DFT results

Task: estimate the r2SCAN+rVV10 result for the reaction BuSH → SBu* + H* (by S-H scission, opening one of the surface's Si-N bonds; BuSH = butanethiol) on β-phase Si3N4(0001) covered by 6.0 OH and 6.0 NH per nm² (simulation cell cross-section 1.50 nm²) (remark: this method missed its lab check on barriers; a higher saddle may lie on the way; a lower path may exist; the slab has a lower form).
Answer: activation barrier (from the adsorbed state) 2.44 eV and transition-state energy (relative to the separated reactants) 1.82 eV

Q: What does r2SCAN give for interstitial H near the interface of Si3N4 on the polar faces of Al0.25Ga0.75N (5.0 Å into the amorphous Si3N4 from interface 1, the metal face, (0001), of Al0.25Ga0.75N against Si3N4, bonded to 1 N at charge +1, bonded to 1 Si at charge -1, Fermi level at the VBM of Al0.25Ga0.75N, against H2 molecules) (remark: one site in one model; its depth differs with its charge; not checked against measurements)?
A: The formation energy (charge +1) is -2.21 eV.

Q: What does harmonic transition-state theory on r2SCAN+rVV10//rev-vdW-DF2 give for CH3CCH2* → CH2CCH2* + H* on Cu(111) (remark: the same calculation in rev-vdW-DF2 missed its lab check on barriers)?
A: The log10 of the forward rate constant in s⁻¹ (200 °C) is 3.9, the log10 of the forward rate constant in s⁻¹ (300 °C) is 5.4, the log10 of the forward rate constant in s⁻¹ (400 °C) is 6.5 and the log10 of the backward rate constant in s⁻¹ (300 °C, per site at unit coverages) is 7.9.

Task: estimate the r2SCAN+rVV10 result for an F atom (in F4P; bonded to P; F-P 1.59 Å; one of 2 alike) of reacted PF5 (split into F4HOP (with OH from the slab, with no bond to the surface) and F (on Al)) on hydroxylated α-Al2O3(0001), with 15.3 bridging OH per nm² (coverage 0.73 per nm²) (remark: other products may be lower).
Answer: height above the adsorbate-free surface's top heavy atom 3.8 Å